Simulation summary

We ran r²SCAN+D3(BJ) on Al2S3 (Cmc21) and found that its a-axis lattice constant is 3.587 Å, its unit-cell edge length b is 18.54 Å, its unit cell dimension c is 5.847 Å, its ρ_calc is 2.565 g cm⁻³, its mean NN distance is 2.258 Å and its average bond length from S to its 3 closest atoms is 2.346 Å. When Al2S3 (wurtzite) is measured, the density is 2550 kg/m³.
We ran r²SCAN on Ni5ZrB2 (Immm) and found that its a-axis lattice constant is 3.387 Å, its unit-cell edge length b is 6.099 Å, its unit cell dimension c is 8.082 Å, its ρ_calc is 8.082 g cm⁻³, its mean NN distance is 2.098 Å and its shortest interatomic contact is 2.009 Å.
When SrO3 (Aea2) is calculated with HSE, the a-axis lattice constant is 6.045 Å, the unit-cell edge length b is 6.408 Å, the unit cell dimension c is 5.959 Å, the ρ_calc is 3.902 g cm⁻³, the mean NN distance is 1.701 Å and the shortest interatomic contact is 1.425 Å.
We ran r²SCAN on a Ga atom occupying an In lattice site (GaIn) (site 1 of 2) in SnIn3Pd12 (P4/mmm) (1/6 substitution) and found that its a-axis lattice constant is 3.999 Å, its unit cell dimension c is 15.84 Å, its ⟨d⟩ from the doped site to its 12 NNs is 2.775 Å and its ΔV_atom/V_atom is -1.014 %.
We ran GGA-PBEsol on substitutional Ir (IrAl) in Al (I4/mmm) (1.56% Ir doping) and found that its a-axis lattice constant is 2.826 Å, its unit cell dimension c is 4.012 Å, its ⟨d⟩ from the doped site to its 12 NNs is 2.762 Å and its ΔV_atom/V_atom is -0.940 %.
We ran r²SCAN+D3(BJ) on Al4Ga4Se7S (P3m1) and found that its a-axis lattice constant is 3.726 Å and its unit cell dimension c is 32.37 Å.
When AgPdCa4 (P4/mcc) is calculated with r²SCAN, the a-axis lattice constant is 7.276 Å and the unit cell dimension c is 6.665 Å.
We ran r²SCAN on a La atom occupying a Sr lattice site (LaSr) in Bi4Mg5Sr (P-3m1) (1/4 substitution) and found that its a-axis lattice constant is 4.755 Å, its unit cell dimension c is 15.31 Å, its ⟨d⟩ from the doped site to its 6 NNs is 3.372 Å and its ΔV_atom/V_atom is -0.052 %.
When SnIn3Au3 (R-3) is calculated with r²SCAN, the a-axis lattice constant is 8.214 Å, the unit cell dimension c is 17.39 Å, the ρ_calc is 10.34 g cm⁻³, the mean NN distance is 2.784 Å and the shortest interatomic contact is 2.772 Å.
We ran r²SCAN on a Hf atom occupying a Zr lattice site (HfZr) (14-fold site) in AlZr3N (Cmcm) (1/18 substitution) and found that its a-axis lattice constant is 3.368 Å, its unit-cell edge length b is 11.54 Å, its unit cell dimension c is 8.974 Å, its ⟨d⟩ from the doped site to its 2 NNs is 2.277 Å and its ΔV_atom/V_atom is -0.279 %.
We ran r²SCAN+rVV10 on Ta2ZrHfSe8 (Cm) and found that its a-axis lattice constant is 25.66 Å, its unit-cell edge length b is 3.609 Å and its unit cell dimension c is 6.285 Å.
We ran r²SCAN on Hf15Te10Br2 (Cm) (far pair) and found that its a-axis lattice constant is 15.14 Å, its unit-cell edge length b is 11.17 Å, its unit cell dimension c is 10.68 Å and its shortest Br···Br pair distance d_min is 4.938 Å.
When CoCu5Al (R3m) is calculated with r²SCAN, the a-axis lattice constant is 2.575 Å, the unit cell dimension c is 43.47 Å, the ρ_calc is 8.057 g cm⁻³, the mean NN distance is 2.541 Å and the shortest interatomic contact is 2.530 Å.
We ran r²SCAN on AlTa3 (Cmcm) and found that its a-axis lattice constant is 6.214 Å, its unit-cell edge length b is 9.561 Å, its unit cell dimension c is 4.669 Å, its ρ_calc is 13.65 g cm⁻³, its mean NN distance is 2.782 Å and its shortest interatomic contact is 2.769 Å.
When RhEuSi3 (I4mm) is calculated with GGA-PBEsol, the a-axis lattice constant is 4.163 Å, the unit cell dimension c is 9.817 Å, the ρ_calc is 6.621 g cm⁻³, the mean NN distance is 2.484 Å and the shortest interatomic contact is 2.339 Å.
We ran r²SCAN on FeSeO4 (Pmn2_1) (remark: not the ground state) and found that its a-axis lattice constant is 6.057 Å, its unit-cell edge length b is 4.944 Å and its unit cell dimension c is 4.803 Å.
We ran r²SCAN on CdHg6SeTe6 (Imm2) and found that its a-axis lattice constant is 4.614 Å, its unit-cell edge length b is 32.25 Å and its unit cell dimension c is 6.497 Å.
When a Zr atom occupying a Ta lattice site (ZrTa) in Ru6NbTa2Ti3 (P-3m1) (1/8 substitution) is calculated with r²SCAN, the a-axis lattice constant is 4.407 Å, the unit cell dimension c is 10.81 Å, the ⟨d⟩ from the doped site to its 8 NNs is 2.737 Å and the ΔV_atom/V_atom is 0.434 %.
When a Mn atom occupying a Nb lattice site (MnNb) (site 2 of 2) in NbSe2 (P6_3/mmc) (1/12 substitution) is calculated with rev-vdW-DF2, the a-axis lattice constant is 3.436 Å, the unit cell dimension c is 25.01 Å, the ⟨d⟩ from the doped site to its 6 NNs is 2.482 Å and the ΔV_atom/V_atom is -0.609 %.
When NiIn7Se8 (P3m1) (two solute atoms near each other) is calculated with r²SCAN+rVV10, the a-axis lattice constant is 7.977 Å, the unit cell dimension c is 16.72 Å and the shortest Ni···Ni pair distance d_min is 3.416 Å.
When a Se atom occupying an O lattice site (SeO) (1-fold site) in orthorhombic Bi2SiO5 (Cmc2_1) (1/20 substitution) is calculated with r²SCAN, the a-axis lattice constant is 16.00 Å, the unit-cell edge length b is 5.594 Å, the unit cell dimension c is 5.365 Å, the average distance from the impurity site to its closest neighbour is 2.192 Å and the ΔV_atom/V_atom is 6.797 %.
When Ga2CuIr2MnTi2 (P-4m2) is calculated with r²SCAN, the a-axis lattice constant is 4.228 Å and the unit cell dimension c is 6.096 Å.
When an Au atom occupying a Hf lattice site (AuHf) in HfSe3 (P2_1/m) (1/8 substitution) is calculated with rVV10, the a-axis lattice constant is 5.480 Å, the unit-cell edge length b is 3.807 Å, the unit cell dimension c is 9.612 Å, the ⟨d⟩ from the doped site to its 8 NNs is 2.981 Å and the ΔV_atom/V_atom is 1.870 %.
We ran r²SCAN on a Bi atom occupying a P lattice site (BiP) in MnP-type WP (1/16 substitution) and found that its a-axis lattice constant is 5.785 Å, its unit-cell edge length b is 3.312 Å, its unit cell dimension c is 6.264 Å, its ⟨d⟩ from the doped site to its 8 NNs is 2.767 Å and its ΔV_atom/V_atom is 3.212 %.
We ran r²SCAN on LaPdHg (P31m) and found that its a-axis lattice constant is 7.822 Å and its unit cell dimension c is 4.041 Å.
We ran r²SCAN on Sb substituting for Nb in Nb3Au (Pm-3n) (4.17% Sb) and found that its a-axis lattice constant is 5.231 Å, its ⟨d⟩ from the doped site to its 14 NNs is 3.081 Å and its ΔV_atom/V_atom is 0.873 %.
We ran r²SCAN on a C atom occupying a P lattice site (CP) (site 1 of 4) in Al5GaP4As2 (Cm) (8.33% C doping) and found that its a-axis lattice constant is 14.43 Å, its unit-cell edge length b is 3.851 Å, its unit cell dimension c is 9.245 Å, its ⟨d⟩ from the doped site to its 4 NNs is 2.009 Å and its ΔV_atom/V_atom is -2.876 %.
We ran r²SCAN on In4Pd5Sc (P4/mmm) and found that its a-axis lattice constant is 3.306 Å and its unit cell dimension c is 16.05 Å.
We ran r²SCAN+rVV10 on CuSn3O4 (Amm2) and found that its a-axis lattice constant is 3.905 Å, its unit-cell edge length b is 7.273 Å, its unit cell dimension c is 9.545 Å, its ρ_calc is 5.925 g cm⁻³, its mean NN distance is 2.052 Å and its mean interlayer spacing ⟨d⟩ is 4.773 Å.
When Hg4BeTe5 (Cm) is calculated with r²SCAN, the a-axis lattice constant is 7.808 Å, the unit-cell edge length b is 4.539 Å, the unit cell dimension c is 18.80 Å, the ρ_calc is 7.294 g cm⁻³, the mean NN distance is 2.720 Å and the average bond length from Hg to its 4 closest atoms is 2.822 Å.
We ran r²SCAN on a Bi atom occupying a Pb lattice site (BiPb) (site 2 of 2) in SnPb3Se4 (Cmmm) (16.7% Bi doping) (remark: doubtful) and found that its a-axis lattice constant is 8.712 Å.
We ran r²SCAN on Mg2NaKP2 (P4mm) and found that its a-axis lattice constant is 4.382 Å and its unit cell dimension c is 7.283 Å.